First-principles data

monoclinic Na3GeTe3 [P2_1/c, No. 14] / r²SCANh / formation energy per atom: -0.82 eV per atom
orthorhombic perovskite SmGaO3 / r2SCAN / formation energy per atom: -2.97 eV per atom